According to DFT (LDA), V6IrAu (Pm-3) has a density of states within about 0.4 eV of the Fermi level of 1.116 states/eV per atom.

At the r2SCAN-L level, a neutral Ti-site vacancy (8-fold site) in Ti5P3 (P6_3/mcm) (supercell of 32 atoms) shows a density of states within about 0.4 eV of the Fermi level of 0.851 states/eV per atom.

According to LDA+SOC, Ge substituting for Al in Sc2AlSi2 (P4/mbm) (1 in 6) has a density of states within about 0.4 eV of the Fermi level of 0.422 states/eV per atom.

At the DFT-HSE06 level, neutral antisite Pt on the Nb sublattice (site 2 of 5) in Nb14VPt (P4/mmm) (supercell of 32 atoms) shows a density of states within about 0.4 eV of the Fermi level of 0.760 states/eV per atom.

According to DFT-r2SCAN, Sc2MoGa5 (I4mm) has a density of states within about 0.4 eV of the Fermi level of 0.399 states/eV per atom.

At the DFT (LDA) level, ScPt4Au (F-43m) shows a density of states within about 0.4 eV of the Fermi level of 0.587 states/eV per atom.

According to DFT-HSE06, ZrTiV2Si8 (P1) has a density of states within about 0.4 eV of the Fermi level of 0.338 states/eV per atom.

According to DFT-PBEsol, a Ga-on-B substitution (3-fold site) in Ti3B4 (C2/m) (1 in every 20 substituted) has a density of states within about 0.4 eV of the Fermi level of 0.401 states/eV per atom.

At the DFT (LDA) level, Cs2RbKCd4Sb2As2 (P1) shows a density of states within about 0.4 eV of the Fermi level of 0.104 states/eV per atom.

At the DFT-PBEsol level, neutral antisite Ti on the Zr sublattice in Ti4Zr2C5 (R-3m) (supercell of 33 atoms) shows a density of states within about 0.4 eV of the Fermi level of 0.475 states/eV per atom.

According to HISS, MoSiC2 (P1) has a density of states within about 0.4 eV of the Fermi level of 0.199 states/eV per atom.

According to DFT-HSE06, Sc3NbO (R-3m) has a density of states within about 0.4 eV of the Fermi level of 0.802 states/eV per atom.

At the DFT-PBEsol level, a neutral Fe vacancy (4-fold site) in MgFe6P4 (P-6m2) (33-atom cell) (remark: doubtful: the average over energy may be far from the value at the Fermi level itself, and can even change the other way) shows a density of states within about 0.4 eV of the Fermi level of 0.991 states/eV per atom.

According to DFT-r2SCAN, a neutral Hf-site vacancy in Hf2TiGe2 (P4/mbm) (supercell of 30 atoms) has a density of states within about 0.4 eV of the Fermi level of 0.728 states/eV per atom.

At the vdW-DF2 level, a neutral Ca-on-Y antisite in CaYSeS (R3m) (28-atom cell) shows a density of states within about 0.4 eV of the Fermi level of 0.352 states/eV per atom.

According to DFT (LDA), Mn5Si3-type Zr5Si3 (P63/mcm) has a density of states within about 0.4 eV of the Fermi level of 0.547 states/eV per atom.

At the DFT-r2SCAN level, Hf4ZnGa (P4/mcc) shows a density of states within about 0.4 eV of the Fermi level of 1.031 states/eV per atom.

At the DFT-HSE06 level, a Pd-on-Ag substitution (next to 8 Ca) in Ca6IrAg5 (C2/m) (1 in every 15 substituted) shows a density of states within about 0.4 eV of the Fermi level of 0.424 states/eV per atom.

At the DFT-r2SCAN level, a neutral Sb-site vacancy (4-fold site) in Ca3Ni2Zn2Sb4 (P-3m1) (supercell of 33 atoms) shows a density of states within about 0.4 eV of the Fermi level of 0.466 states/eV per atom.

According to vdW-DF3-opt1, CaRhCu4 (F-43m) has a density of states within about 0.4 eV of the Fermi level of 0.409 states/eV per atom.

At the DFT-HSE06 level, a neutral Ir-site vacancy in Y2IrNi (Fm-3m) (supercell of 32 atoms) shows a density of states within about 0.4 eV of the Fermi level of 0.446 states/eV per atom.

At the r2SCAN+D3(BJ)-ATM level, HfZrCN (P3m1) shows a density of states within about 0.4 eV of the Fermi level of 0.216 states/eV per atom.

At the DFT (LDA) level, a neutral Ge-site vacancy (site 2 of 7) in SnGe13 (Imm2) (supercell of 28 atoms) shows a density of states within about 0.4 eV of the Fermi level of 0.160 states/eV per atom.

According to MS1, a neutral Al-site vacancy in SrYAl4 (F-43m) (supercell of 24 atoms) has a density of states within about 0.4 eV of the Fermi level of 0.510 states/eV per atom.

According to DFT-r2SCAN, Zr3MoRu2Si3 (Cm) has a density of states within about 0.4 eV of the Fermi level of 0.344 states/eV per atom.

According to r2SCAN+rVV10, NbMo17C9 (Cm) has a density of states within about 0.4 eV of the Fermi level of 0.595 states/eV per atom.

At the MGGAC level, Pt8NaNi23 (P4/mmm) shows a density of states within about 0.4 eV of the Fermi level of 0.979 states/eV per atom, a spin polarisation near the Fermi level of -70.34 % and a largest spin moment on one atom of 0.992 μB.

According to MGGAC, a neutral Au-site vacancy (9-fold site) in BaAu3Si (I4mm) (supercell of 25 atoms) has a density of states within about 0.4 eV of the Fermi level of 0.364 states/eV per atom.

According to DFT-r2SCAN, a Pt-on-Al substitution in B2 PdAl (Pm-3m) (doped with 3.7% platinum) has a density of states within about 0.4 eV of the Fermi level of 0.312 states/eV per atom.

According to DFT-HSE06, AgCu6 (R-3) has a density of states within about 0.4 eV of the Fermi level of 0.232 states/eV per atom.

According to DFT-PBEsol, a Se-on-P substitution (next to 3 Hf and 3 Zr) in HfZr3Sb2P2 (P3m1) (1 in every 8 substituted) has a density of states within about 0.4 eV of the Fermi level of 0.275 states/eV per atom.

According to SG4, neutral antisite Mg on the Y sublattice in Mg3Y3AgCuZn (P-6) (supercell of 27 atoms) has a density of states within about 0.4 eV of the Fermi level of 0.780 states/eV per atom.